{"compound": "monoclinic ZrO2", "space_group": "P21/c", "system": "C on O's site next to Ge on Zr's site", "method": "PBE0", "remark": "the host may rearrange around C_O–Ge_Zr(+6); C_O–Ge_Zr(+6) may not be converged; C_O(+6) may not be converged", "binding energy E_b for C_O•••••• + Ge_Zr× → (C_O–Ge_Zr)•••••• (energy cost of separating the pair) [eV]": 1.03}